Computed values

At the r2SCAN+rVV10 level, HBr adsorbed on Cl-terminated Si(111), with one Cl on each top Si atom (associative (non-dissociative) adsorption at 0.87 nm⁻²) shows a shortest non-bonded adsorbate H to surface Cl distance of 2.82 Å and a largest change in Br-H bond length on adsorption of 0.003 Å.
At the harmonic transition-state theory on r2SCAN+rVV10//rev-vdW-DF2 level, decomposition of adsorbed NH₂NH to adsorbed NH₂ and adsorbed NH on the Ir(211) surface (remark: the same calculation in rev-vdW-DF2 missed its lab check on barriers) shows a log10(k_f/s⁻¹) at 200 °C of 7.0, a log10(k_f/s⁻¹) at 300 °C of 8.4, a log10(k_f/s⁻¹) at 400 °C of 9.3 and a log10(k_rev/s⁻¹) at 300 °C, per site at unit coverages of -9.7.
According to DFT-r2SCAN, a Zn atom (bonded to 4 O at 1.89 to 2.10 Å) in InGaZnO₄ (amorphous, low density, 4.75 g/cm³) (quenched, defect-free, sample ID 8) (remark: such values missed their lab check; a learned potential made the glass) has a ⁶⁷Zn quadrupolar coupling constant C_Q of -21.2 MHz and an asymmetry parameter η of the electric field gradient tensor of 0.71.
At the RPBE + defect scattering theory level, Al on Ti's site in Al2Ti [Cmmm] (with the a axis shorter than b) (remark: not checked against measurements) shows an isotropic average of the dilute-limit defect resistivity per at.% of 40.1 μΩ cm per at.%.
According to r2SCAN ΔSCF on r2SCAN+rVV10 geometries, a C atom (bonded to 3 H and Al; C-Al 1.98 Å) of intact adsorbed AlMe2Cl on surface-hydroxylated m-HfO₂(1̄11) (2.3 OH_t and 2.3 OH_br per nm²) (surface coverage 0.76 nm⁻²) (remark: its lab check passed, but had no case like this) has an E_B(C 1s) (adsorbate-free surface E_vac = 0, calibrated to one experimental line) of 288.33 eV.
At the DFT-r2SCAN level, the F_O defect in a-In-Ga-Zn-O with a cation ratio of In:Ga:Zn = 5:1:6 (in place of an O atom that was bonded to Zn at 1.90 and 1.93 Å and In at 2.09 Å, Fermi level at the bottom of the conduction band, with 1/2 F₂ and 1/2 O₂ as references) (remark: a learned potential made the glass; not checked against measurements; one site in one model; in a larger cell the conduction band may take its electrons; the ion has left its site, so it's more like an interstitial near a neutral vacancy; includes a lasting rearrangement of the glass) shows an E_form, charge state -1 of 0.64 eV.
According to RPBE//rev-vdW-DF2, the H-transfer step from adsorbed CH₂ to the Pt(111) surface, CH₂* → CH* + H* has an E_TS − E_IS, with the adsorbed reactant as initial state of 0.27 eV.
According to r2SCAN molecular dynamics, one impact of a neutral 15 eV He atom on clean (100)-oriented tungsten surface (target at 0 K, bombarded at normal incidence, line of incidence 1.46 and 1.59 Å from two W atoms in the top surface plane, depth zero at the highest host atom, negative on the vacuum side) (remark: one trajectory, not a mean) has a distance between the projectile and the closest atom at time 17.8 fs of 1.21 Å, a distance between the projectile and the closest atom at time 18.4 fs of 1.23 Å, a distance between the projectile and the closest atom at time 37 fs of 1.54 Å, a distance between the projectile and the closest atom at time 56.4 fs of 1.51 Å, a distance between the projectile and the closest atom at time 70.9 fs of 1.87 Å and a distance between the projectile and the closest atom at time 84.9 fs of 3.53 Å.
According to DFT-r2SCAN, the asymmetric 35.4° grain boundary (1 -4 1)/(-11 -4 5) (Σ27) in fluorite CoSi2 (remark: not checked against measurements; may depend on the cell's size) has an excess energy of the grain boundary per unit area of 1.47 J/m2.
According to transition-state theory on HSE06-D3(BJ)//r2SCAN+rVV10, the reaction O-[C4H12NSi]* + Ru(EtCp)2 → O-Ru(EtCp)* + [C4H12NSi]EtCp (Ru(EtCp)2 = bis(ethylcyclopentadienyl)ruthenium) at a full inhibitor layer of bis(dimethylamino)dimethylsilane (bound by SiMe2(NMe2)2 + H* → SiC4H12N* + C2H7N; 2.1 per nm²), less one molecule per cell, on a-SiO₂ (4.1 OH/nm²) (10 Pa gas pressure, 1.45 nm² cell) (remark: not checked against measurements; a higher saddle may lie on the way; an unconfirmed saddle; one patch of a glass that a learned potential made; the reference layer relaxed to a lower form; the slab has a lower form; with estimated vibrations) has a log10 of the first-order rate constant for reaction of the adsorbed species, in s⁻¹, at 250 °C of -30.3.
According to ωB97M-V//ωB97X-D3(BJ), the gas-phase ion-pair formation e⁻ + SeMeCl → SeCl⁻ + CH3⁺ + e⁻ (remark: not checked against measurements) has a 0 K thermochemical limit for the reaction of 9.93 eV.
At the RPBE on r2SCAN geometries level, a cobalt-for-niobium substitution in Nb₂N [P3̄1m, no. 162] (chemical-potential range limited by precipitation of the pure elements or by vacancies forming spontaneously, without other compounds as competing phases) (remark: not checked against measurements) shows a Co impurity formation energy in the Nb-rich limit, referenced to bulk Co of 2.28 eV and a Co impurity formation energy in the N-rich limit, referenced to bulk Co of 1.06 eV.
According to r2SCAN with HSE06 band edges, a platinum-for-silicon substitution in 4H-SiC [P6₃mc, no. 186] (at the 2b Wyckoff position with 4 C nearest neighbours, average distance 1.89 Å) (remark: such peaks were too low in GaN) has a vertical emission energy for radiative electron capture by the +1 state of 1.50 eV.
At the PBEsol on HSE06 geometries level, Al on Si's site in HfSiO4 [I41/amd] (charge 0, spin 1/2, about Cs symmetry, nucleus: Hf with 8 O at 2.05 to 2.29 Å, 2.2 Å from the atom with the most spin) (remark: a lower, rearranged state exists; the isotropic part lacks core polarization) shows a ¹⁷⁷Hf isotropic hyperfine parameter a_iso of -9.88 MHz and a dipolar ¹⁷⁷Hf hyperfine coupling constant T (A∥ = a_iso + 2T) of -0.43 MHz.
At the RPBE//rev-vdW-DF2 level, the elementary step *CH₂N → *HCN + *H on tetragonal-phase MoSi₂(110) with mixed Mo/Si termination (remark: not checked against measurements) shows a reaction energy relative to isolated adsorbed species, without coadsorbate interactions of 0.35 eV.
At the HSE06 ΔSCF level, a Si atom (bonded to 4 O at 1.60 to 1.63 Å; 1.5 Å from the defect's centre; 5.1 Å into the amorphous SiO2 from the interface at the Ga face (0001) of GaN) at an O vacancy (charge +2; 4.4 Å into the amorphous SiO2 from the interface at the Ga face (0001) of GaN) in a stack of SiO₂ on polar-face GaN (remark: atoms' shifts narrowly missed their lab check; one small model of the interface; includes a wider rearrangement of the stack; atoms move off their sites; the defect has rebonded away from its first site; the frozen core made Si's shifts 12% too large in test molecules) shows a Si 2p core-level shift with respect to the mean binding energy in the interior of a-SiO₂ without the defect of 0.62 eV.